Calculated properties

Q: What does r²SCAN give for interstitial H at the interfaces of Si₃N₄ on both polar surfaces of GaN (2.5 Å into the amorphous Si3N4 from interface 2, the N face, (000-1), of GaN against Si3N4, bonded to 1 N at charge +1, bonded to 1 Si at charge -1) (remark: one site in one model; one charge is only metastable; its depth differs with its charge; the same calculation in HSE06 missed its lab check)?
A: The trap energy ET − EV for the +1/-1 transition, with respect to the GaN valence band is 2.72 eV.

Task: estimate the HSE result for LaPd2As2 (I4/mmm) (r2SCAN structure).
Answer: areal ballistic conductance for transport normal to the (001) plane 0.418 ×10¹⁵ S/m², areal ballistic conductance for transport normal to the (100) plane 0.348 ×10¹⁵ S/m², areal ballistic conductance for transport normal to the (110) plane 0.357 ×10¹⁵ S/m², areal ballistic conductance for transport normal to the (101) plane 0.367 ×10¹⁵ S/m² and areal ballistic conductance for transport normal to the (111) plane 0.368 ×10¹⁵ S/m²

Task: estimate the scalar-relativistic ωB97M-V result for an isolated system of one neutral neon atom and one neutral chlorine atom (lowest electronic state found, relative to the separate atoms) (remark: not checked against measurements).
Answer: pair potential V(r) at r = 0.125 Å 8774.4 eV, pair potential V(r) at r = 0.15 Å 6470.6 eV, pair potential V(r) at r = 0.2 Å 3814.0 eV, pair potential V(r) at r = 0.25 Å 2399.5 eV, pair potential V(r) at r = 0.3 Å 1595.1 eV and pair potential V(r) at r = 0.35 Å 1117.2 eV

Q: What does r²SCAN+rVV10 give for SnS-structured monolayer GeS (at -2% biaxial strain, relaxed from a polar start) (remark: not checked against measurements)?
A: The d_min(Ge–S) for Ge with CN = 5 is 2.39 Å and the d_max(Ge–S) for 5-coordinated Ge is 3.38 Å.

Q: What does r²SCAN with HSE06 band edges give for a Hf dopant on a B site in cubic boron monoarsenide (in the growth that favours it most, with chemical potentials relative to the elements of -2.72 eV for Hf and -0.24 eV for B) (remark: not checked against measurements)?
A: The defect formation energy at the valence band maximum (q = +1) is 5.48 eV, the defect formation energy at the valence band maximum (q = -1) is 8.43 eV and the defect formation energy at the valence band maximum (q = -2) is 10.67 eV.

Q: What does scalar-relativistic r²SCAN give for an isolated system of one neutral calcium atom and one neutral gallium atom (lowest electronic state found, spin-unrestricted)?
A: The net unpaired electron count at an internuclear distance of 1.1 Å is 1, the net unpaired electron count at an internuclear distance of 1.2 Å is 1, the net unpaired electron count at an internuclear distance of 1.3 Å is 1, the net unpaired electron count at an internuclear distance of 1.4 Å is 1, the net unpaired electron count at an internuclear distance of 1.5 Å is 1 and the net unpaired electron count at an internuclear distance of 1.6 Å is 1.

Task: estimate the r²SCAN result for polar orthorhombic HfO₂ (space group 29) with cation-site Y at 6.25% and compensating O vacancies on 1.56% of the O sublattice (stress-free, one quasi-random Hf30Y2O63 cell, uniform polarization reversal through the tetragonal structure) (remark: the tetragonal structure is distorted).
Answer: c-axis spontaneous polarization, half the polarization change on switching 47.5 μC cm⁻²

Task: estimate the r²SCAN result for N occupying the oxygen site in amorphous 1:1:4 In-Ga-Zn oxide (charge +1, as N bonded to an O, with O bonded to Zn at 1.96 Å, Zn at 1.96 Å, In at 2.55 Å, and N bonded to Zn at 1.97 Å, Zn at 2.01 Å, In at 2.15 Å) (remark: a learned potential made the glass).
Answer: d_O-N 1.568 Å, wavenumber of the highest harmonic normal mode of the defect in a frozen host 711 cm^-1, Bader charge on that O atom -0.92 e and Bader charge on that N atom -0.88 e

Task: estimate the LAK on r²SCAN geometries result for a Zn atom (bonded to 4 O; 3.18 Å from the defect) at an O vacancy holding two H (charge +2; as one H on metal and a hydroxyl; the missing O was bonded to 1 In and 3 Zn; nearest metals Zn at 2.0 Å, Zn at 2.3 Å, Zn at 2.4 Å, In at 2.4 Å and Zn at 3.2 Å) in a-In-Zn-O (cation ratio In:Zn = 1:3) (remark: such values missed their lab check; a learned potential made the glass).
Answer: ⁶⁷Zn quadrupolar coupling constant C_Q 22.3 MHz

Task: estimate the r²SCAN ΔSCF result for a Zn atom (with a share of the trapped electrons; neighbours O at 1.94, 1.96 and 2.16 Å; nearest metal Zn at 2.53 Å; 2.77 Å from the defect) at interstitial H (charge -1; as a hydroxyl; nearest metals Ga at 2.5 Å, Zn at 2.8 Å, In at 2.9 Å, Ga at 3.0 Å and Zn at 3.3 Å) in amorphous 1:1:2 indium-gallium-zinc oxide (remark: not checked against measurements; a learned potential made the glass; metals trap two of the electrons, and in HSE06 such forms are almost never as stable as charge +1; includes a lasting rearrangement of the glass; without the cell's charged background, about 0.2 eV higher per unit of positive charge).
Answer: EB(Zn 2p) − ⟨EB(Zn 2p, defect-free film)⟩ 0.23 eV

Task: estimate the PBE0-D3(BJ)//ωB97X-D3(BJ) result for the VCl₃ + I channel of gas-phase VCl₃I dissociation (remark: not checked against measurements).
Answer: D_0 1.72 eV

Task: estimate the a collision-limit estimate on PBE0-D3(BJ) with Lindemann falloff result for the gas-phase reaction CH3CHCHC(CH3)O → CH3CHCHCO + CH3 (remark: not checked against measurements).
Answer: log10 of an upper bound on the rate constant in s⁻¹ at 300 °C, in 100 Pa of N₂ -11.6

Task: estimate the r²SCAN+rVV10 result for a top Li atom (originally bonded to 5 F) carrying 1 OCH3 (the surface has 1 F fewer) on LiF (100) surface (1.18 nm² cell).
Answer: Bader net atomic charge (NAC) of Li 0.91 e, total ligand charge by Bader partitioning -0.90 e, outward atomic displacement of Li -0.01 Å, shortest bond distance from the Li atom to the surface 1.93 Å and number of remaining Li–surface bonds 4

Task: estimate the HSE06 on r²SCAN geometries result for an O atom (neighbours Zn at 1.91 Å (which has 3 O), Ga at 1.93 Å (4 O), Zn at 2.12 Å (4 O), In at 2.26 Å (5 O); 2.48 Å from the defect) at an O vacancy (charge +2; the missing O was bonded to 2 In and 1 Zn; nearest metals In at 2.2 Å, In at 2.4 Å, Zn at 2.6 Å, Zn at 3.7 Å and Zn at 3.7 Å) in low-density amorphous structure of InGaZnO₄ at 5.53 grams per cubic centimetre (remark: such values missed their lab check; a learned potential made the glass).
Answer: oxygen-17 quadrupolar coupling C_Q 2.79 MHz and ηQ 0.74

Q: What does r²SCAN+rVV10 give for the 5-cation-layer unsupported (110) slab of polar Pmn2_1 HfO₂ (indexed on a 3.4 × 5.1 × 3.8 Å cell, with 4 H2O taken up on each face per 47 Å² cell) (remark: not checked against measurements)?
A: The mean cation Bader charge QB in cation layer 1 from the surface, averaged over the upper and lower faces is 2.67 e, the mean cation Bader charge QB in cation layer 2 from the surface, averaged over the upper and lower faces is 2.66 e and the mean cation Bader charge QB in cation layer 3 from the surface, averaged over the upper and lower faces is 2.66 e.

Task: estimate the ωB97M-V/SMD//B3LYP-D4 with no outer waters result for the monoanion [ZnCl₃(H₂O)]⁻ in water solution (tetrahedral, singlet).
Answer: Zn–Cl Wiberg bond index 0.24 and Zn–O(water) Wiberg bond order 0.09

Task: estimate the r²SCAN+rVV10 result for Al(100) + 6.3 H/nm² (adsorbed on the bare surface) (1.27 nm² cell) (remark: this method missed its lab check on level shifts).
Answer: electron work function 4.31 eV and modification-induced work function change, ΔΦ -0.11 eV

Q: What does r²SCAN with semicore states give for an O atom (bonded to 3 In and 1 Zn at 2.03 to 2.31 Å) in amorphous 4:1:1 indium-gallium-zinc oxide (defect-free, quenched sample 2) (remark: such values missed their lab check; a learned potential made the glass)?
A: The oxygen-17 quadrupolar coupling C_Q is 2.74 MHz.

Q: What does ωB97M-V/SMD//B3LYP-D4 with no outer waters give for the [Ce(NH₂O)(H₂O)₆]²⁺ complex in water (distorted dodecahedral, doublet, ligand bound by 1 O on N and 1 amine N; ligand, in any protonation state: hydroxylamine)?
A: The IAO partial charge of Ce is 1.42 e, the intrinsic atomic orbital (IAO) charge of the NH₂O ligand is -0.36 e, the average intrinsic atomic orbital (IAO) charge per coordinated water molecule is 0.16 e, the maximum hydrogen IAO charge is 0.428 e and the spin population ρs(Ce) is 1.01.

Task: estimate the r²SCAN+rVV10 result for Ni single atom on pristine 1T-phase HfSe₂ monolayer, free-standing (where it lands) (remark: this method missed its lab check).
Answer: distance from the sheet's mid-plane 1.74 Å

Task: estimate the DD-RSH-CAM result for an As dopant on a N site in h-boron nitride (No. 194).
Answer: charge-state transition level (+/0) referenced to the VBM 1.26 eV, charge-state transition level (+/0) under the CBM 5.47 eV, charge-state transition level (0/−) referenced to the VBM 5.81 eV, charge-state transition level (0/−) under the CBM 0.92 eV, charge-state transition level (−/2−) referenced to the VBM 6.41 eV and charge-state transition level (−/2−) under the CBM 0.32 eV

Task: estimate the B3LYP-D4/C-PCM result for the aqueous cleavage of the Si-Ge bond of Si(OSiH3)3-GeH3 (a cluster model of SiGe under its native oxide) by F⁻ (3 further explicit waters, etchant at 1 mol/L, associative path) (remark: this method missed its lab check; rough, as its top isn't a saddle; ωB97M-V's barriers for Ge and SiGe are far above those from measured etch rates).
Answer: Gibbs energy change at 25 °C on going from the structure at the foot of the ωB97M-V barrier to the one at its top 40.7 kJ mol⁻¹

Task: estimate the RPBE//rev-vdW-DF2 result for the *Al(N(CH₃)₂)3 + *ScI₃ → *Al(N(CH₃)₂)3I + *ScI₂ step over the Al–Sc-terminated Al₃Sc (111) facet.
Answer: ΔE‡ from the separately adsorbed reactants 1.31 eV

Task: estimate the PBE0-D3(BJ)//ωB97X-D3(BJ) result for the gas-phase dissociative ionization e⁻ + Al(EtCp)Me → AlMe⁺ + EtCp + 2 e⁻ (remark: not checked against measurements).
Answer: Eth (thermochemical, 0 K) 9.73 eV